Calculated properties

Calculations on neutral Ca_Bi in Ca₅Bi₃O₁₂ [#189] (40-atom supercell) with HSE06 hybrid DFT yield a density of states within about 0.4 eV of the Fermi energy of 0.212 states/eV per atom.
Calculations on Cd substituting for Zn in CuZnAs [F-43m] (1 in 8) with r2SCAN+SOC yield a density of states within about 0.4 eV of the Fermi energy of 0.222 states/eV per atom.
Calculations on a neutral In-on-Pd antisite in PtPd4InGe [P4/mmm] (28-atom cell) with r2SCAN meta-GGA yield a density of states within about 0.4 eV of the Fermi energy of 0.209 states/eV per atom.
With optB88-vdW, we obtain for Bi_Te (site 5 of 10) in Ta₄WTe₁₀ [#8] (on 1 of 30 sublattice sites) a density of states within about 0.4 eV of the Fermi energy of 0.612 states/eV per atom.
Calculations on LaCo [R-3m] with HSE06 hybrid DFT yield a density of states within about 0.4 eV of the Fermi energy of 0.769 states/eV per atom.
With HSE06 hybrid DFT, we obtain for N_C (next to 3 Hf and 3 W) in HfWNbC₃ [#156] (16.7% N substitution) a density of states within about 0.4 eV of the Fermi energy of 0.251 states/eV per atom.
With DFT (PBEsol), we obtain for neutral Va_Zn (6-fold site) in LaAu₉Zn₃ [#2] (26-atom supercell) a density of states within about 0.4 eV of the Fermi energy of 0.343 states/eV per atom.
Calculations on Y₄Ni₃RuGa [#8] with mBEEF yield a density of states within about 0.4 eV of the Fermi energy of 0.707 states/eV per atom.
Calculations on ordered Zr₀.₇₅Ti₀.₂₅N [#139] with r2SCAN+SOC yield a density of states within about 0.4 eV of the Fermi energy of 0.385 states/eV per atom.
Calculations on a vanadium substitutional on Nb in NbW₂S₃Se₃ [#156] (on 1 of 4 sublattice sites) with rVV10 yield a density of states within about 0.4 eV of the Fermi energy of 0.230 states/eV per atom, a spin polarisation of the electronic states near the Fermi level of -0.75 %, a total spin moment m_s of the cell of 2.281 μ_B and a largest on-site spin moment of 1.054 μ_B.
With r2SCAN+SOC, we obtain for Se_Sb in MgCuSb [#36] (on 1 of 8 sublattice sites) a density of states within about 0.4 eV of the Fermi energy of 0.166 states/eV per atom.
With HISS, we obtain for Fe₃Pd₂ [#123] a density of states within about 0.4 eV of the Fermi energy of 0.318 states/eV per atom, a spin polarisation of the electronic states near the Fermi level of -42.18 % and a largest on-site spin moment of 3.547 μ_B.